Computed values

PET-MAD-S 1.6 (machine-learned potential) run on Zn₂Sn₂P₂BiSb (P1) finished: bulk modulus = 53 GPa
LDA run on Ba₂AlBiO₆ (Fm3̄m) (remark: doubtful: it includes the strain energy of another functional's geometry) finished: formation energy = -2.6 eV per atom
rVV10 run on FeRhSe₂ (P4̄m2) finished: density of states within about 0.4 eV of the Fermi level = 0.671 states/eV per atom, shear modulus (Hill average) = 24.91 GPa, Young's modulus (Hill average) = 63.27 GPa, elastic constant C11 = 121.6 GPa, elastic constant C12 = 62.02 GPa, elastic constant C13 = 22.45 GPa
rev-vdW-DF2 run on cadmium sulphide (P1), neutral point defect V_{Cd} (site 6 of 6), 36 atoms per supercell finished: calculated widest gap near the Fermi level = 0.920 eV, calculated gap between filled and empty levels = 0.000 eV [observed: undoped CdS (wurtzite, P63mc): band gap = 2.42 eV (at Γ)]
r²SCAN run on Y₄ScSb₅ (I4/m), (100) surface, 9.6 Å thick (remark: doubtful: the gap is so narrow that the bands may be crossed or inverted) finished: calculated band gap = 0.1 eV
r2SCAN+D3(BJ) run on InGaS2 (P63mc), sheet, 2 layers finished: calculated smallest direct gap = 1.910 eV
vdW-DF3-opt2 run on Ag₃Al, (112̄0) slab, ≈9-Å-thick layer (remark: doubtful) finished: work function = 4.6 eV
HSE run on Au5AgSi (P4/mmm) finished: density of states within about 0.4 eV of the Fermi level = 0.261 states/eV per atom
r²SCAN run on hexagonal InGaO3 (P63/mmc) finished: calculated widest gap near the Fermi level = 2.161 eV, calculated gap between filled and empty levels = 2.161 eV [observed: InGaO3 (β-Ga2O3 type, C2/m): band gap = 3.3 eV (approximate)]
LDA run on MgTiNi (P4/nmm), (100) surface, 7.5 Å thick finished: work function = 4.0 eV
r²SCAN run on BaSr2Al2SnO9 (P-3m1) finished: density = 5.760 g/cm³, mean distance to the nearest neighbour = 2.093 Å, lattice constant a = 5.547 Å, lattice constant c = 6.807 Å, mean distance from Sr to its 12 nearest neighbours = 2.771 Å, mean distance from Ba to its 12 nearest neighbours = 2.786 Å
r²SCAN run on 9R lithium metal (R3̄m), (0001) surface, 5.0 Å thick finished: density of states within about 0.2 eV of the Fermi level = 0.502 states/eV per atom
r²SCAN run on Mg₄Au₂Zn (R3̄m), point defect Sn_{Zn}, 1 out of 7 finished: density of states within about 0.4 eV of the Fermi level = 0.288 states/eV per atom
HSE run on In₂Ga₅P₄As₃ (Cm), neutral point defect V_{P} (site 3 of 4), 28 atoms per supercell finished: calculated widest gap near the Fermi level = 0.532 eV, calculated gap between filled and empty levels = 0.000 eV
GGA-PBEsol run on Ba₃Nb₂SnO₉ (P3̄m1) finished: volume = 14 Å³ per atom
PET-OMAD-S (machine-learned potential) run on Pb₃SeTe₂ (P4/nmm) finished: formation energy = -0.4 eV per atom
r²SCAN run on TiW (Cmme), (010) surface, 4.5 Å thick finished: work function = 4.7 eV
r2SCAN+rVV10 run on tungsten dioxide (Fm3̄m), (110) surface, 3.5 Å thick finished: work function = 4.0 eV [observed: WO2 (P21/c): work function = 4.95 eV]
MGGAC run on Nb2CSe2 (R-3m) finished: density of states within about 0.2 eV of the Fermi level = 0.209 states/eV per atom
GGA-PBEsol run on KV2Br5Cl (Cm) finished: formation energy = -1.3 eV per atom
GGA-PBEsol run on Li2AcBS4 (I-42m) finished: calculated smallest direct gap = 1.752 eV
r²SCAN run on Ti2Mo2Ru (I4/mmm) finished: density of states within about 0.2 eV of the Fermi level = 0.474 states/eV per atom
r²SCAN run on CaMgHg₂Zn₃S₇ (Cm) finished: hole mass (harmonic mean over directions) = 0.584 m_e, energy of mixing from Mg2Hg2Zn3S7 and Ca2Hg2Zn3S7 in the Cm structure = 5.113 meV/atom
r2SCAN+D3(BJ) run on Au₄In (I4/m), (100) surface, 13.2 Å thick finished: calculated band gap = 0.0 eV